Calculated properties

Compound; Case; Method; Remark; Energy of the activated complex relative to the reactant in the gas phase [eV]
reaction Ir(EtCp)(chd)* → Ir(EtCp)* + chd* on Ir(211) precovered with 5.5 H per nm²; 1.82 nm² cell, chd: 1,3-cyclohexadiene; RPBE//rev-vdW-DF2; "DFT didn't follow the whole path; the saddle is mainly another motion than the bond's breaking"; 1.18